First-principles data

r2SCAN-D4//ωB97X-D3(BJ) gives the gas-phase dissociative ionization e⁻ + SbH2(NEt2) → SbH(NEt2)⁺ + H + 2 e⁻ (remark: not checked against measurements) a minimum energy thermochemically required for the reaction at 0 K of 9.08 eV. harmonic transition-state theory on optB88-vdW//rev-vdW-DF2 predicts that the reaction Ni(tmeda)Cl2* → NiCl2* + tmeda* on Al/Ni-terminated NiAl(110) precovered with 5.5 C2H5 per nm² (1.64 nm² cell, tmeda: tetramethylethylenediamine) (remark: the same calculation in rev-vdW-DF2 missed its lab check on clean surfaces' barriers; the layer has a lower arrangement that the search missed; the search may have missed a lower arrangement of the layer; any barrier to entering the layer is left out; DFT didn't follow the whole path; may be too fast, as any rise to the separated fragments isn't counted) has a log10 of the reactive sticking probability at 300 °C, assuming no blocking by the layer of -0.1. r2SCAN on r2SCAN+rVV10 geometries gives a free-standing HfO$_{2}$ slab (parent phase: tetragonal P42/nmc, orientation: (112), cation layers: 8) (indexed using lattice constants 3.6 × 3.6 × 5.2 Å, double-sided O adsorption as peroxo species, +1 O per face per lateral cell of 36 Å²) (remark: not checked against measurements) a vacuum-level difference ΔE$_{vac}$ between the two sides (absolute value) of 0.00 eV. RPBE//rev-vdW-DF2 gives Al(MeCp)I2 adsorbed on Al-terminated D023-ZrAl3(110) (remark: the same calculation in rev-vdW-DF2 missed its lab check on binding energies; some starts fell apart, so it may be short-lived) a harmonic-oscillator adsorption free energy at 10 Pa, 200 °C of 0.41 eV, a harmonic-oscillator adsorption free energy at 10 Pa, 300 °C of 0.70 eV and a harmonic-oscillator adsorption free energy at 10 Pa, 400 °C of 0.98 eV. r2SCAN+rVV10 predicts that a C atom (bonded to 2 H, N and C; one of 4 alike) of intact adsorbed SiH2(NEt2)2 on amorphous Al2O3 with 7.2 OH per nm² (coverage 0.45 per nm²) (remark: one small patch, and a learned potential made the glass; the surface is metastable, as it has a lower form) has a bond distance R(C–H) of 1.09 Å, a bond distance R(C–N) of 1.51 Å, a carbon–carbon bond length of 1.52 Å and a Δz above the uppermost heavy atom of the adsorbate-free surface of 1.1 Å. RPBE//r2SCAN+rVV10 gives the reaction Br(g) → Br(surface) on GaAs(110) + 11.8 Br/nm² (adsorbed on the bare surface) (simulation cell with a 1.35 nm² cross-section parallel to the surface) (remark: r2SCAN+rVV10 missed its lab check on metals; a rebuilt layer, which a real surface needn't reach) an average reaction energy from zero to this coverage of -2.09 eV. r2SCAN+rVV10 predicts that zinc blende ZnO co-doped with 4.17% Li and 4.17% Sc on the cation sites (zero stress, one Zn$_{44}$Li$_{2}$Sc$_{2}$O$_{48}$ special quasirandom structure (SQS)) has an O effective coordination number of 4.0 and an average bond length of O of 1.967 Å. G0W0@ωB97X-D3(BJ)//ωB97X-D3(BJ) predicts that gaseous Co(CO)(NO)(SMe2) (name: carbonyl(dimethyl sulfide)(nitrosyl)cobalt) (remark: not checked against measurements; spin-contaminated) has a negative of the energy of occupied level 13 relative to vacuum, counted from the highest, degenerate levels grouped of 12.9 eV, a negative of the energy of occupied level 14 relative to vacuum, counted from the highest, degenerate levels grouped of 13.7 eV, a negative of the energy of occupied level 15 relative to vacuum, counted from the highest, degenerate levels grouped of 13.8 eV, a negative of the energy of occupied level 16 relative to vacuum, counted from the highest, degenerate levels grouped of 14.8 eV, a negative of the energy of occupied level 17 relative to vacuum, counted from the highest, degenerate levels grouped of 15.0 eV and a negative of the energy of occupied level 18 relative to vacuum, counted from the highest, degenerate levels grouped of 15.1 eV. HSE06 on r2SCAN geometries gives an O atom (bonded to 2 In and 1 Ga; 2.58 Å from the defect) at an O vacancy (charge +2; the missing O was bonded to 2 In and 1 Ga; nearest metals In at 2.1 Å, Ga at 2.2 Å, In at 2.5 Å, In at 2.9 Å and In at 3.1 Å) in amorphous In-Ga-O with In:Ga = 1:2 (remark: such values missed their lab check; a learned potential made the glass; includes a lasting rearrangement of the glass) an oxygen-17 quadrupolar coupling C_Q of 4.86 MHz. optB88-vdW//rev-vdW-DF2 predicts that the reaction Ru(dmbd)(CO)3* → Ru(dmbd)(CO)2* + CO* on Ru(0001) precovered with 7.5 CO per nm² (1.59 nm² cell, dmbd: 2,3-dimethylbutadiene) (remark: the same calculation in rev-vdW-DF2 missed its lab check on clean surfaces' barriers) has an activation energy from the adsorbed reactant of 0.16 eV, a transition-state energy referenced to the vapor-phase reactant of -2.94 eV and a ΔΔE_TS (covered − clean, each vs. gas phase) of 0.42 eV. rev-vdW-DF2 predicts that cleavage of RuH$_{2}$(PF$_{3}$)$_{4}$* into RuH(PF$_{3}$)$_{4}$* + H* on a RuAl(100) slab terminated by Al and pre-covered by 4.3 C$_{2}$H$_{5}$ per nm² (1.61 nm² of surface per periodic cell) (remark: the program warned about an electronic state) has a Ru-H bond length in the transition state (breaking bond) of 2.15 Å, a magnitude of the imaginary frequency at the transition state in the rigid-slab approximation of 586 1/cm, a net Bader charge on the adsorbate in the activated complex of -0.82 e and a ZPE correction to E$_{a}$,fwd of -0.15 eV. LAK ΔSCF on r2SCAN geometries predicts that a Ga atom (with a share of the trapped electrons; neighbours O at 1.82, 1.90 and 2.01 Å; nearest metal Ga at 2.48 Å; 1.53 Å from the defect) at an O vacancy with one H 2.6 Å away (charge -1; as H on metal; the missing O was bonded to 4 Ga; the metals nearest to the vacant site are Ga at 1.5 Å, Ga at 1.8 Å, Ga at 2.3 Å, Ga at 2.3 Å and Ga at 3.3 Å) in amorphous Ga$_{2}$O$_{3}$ (remark: not checked against measurements; a learned potential made the glass; metals trap two of the electrons; without the cell's charged background, about 0.2 eV higher per unit of positive charge) has a Ga 2p BE shift vs. mean Ga BE of the defect-free film of -0.96 eV.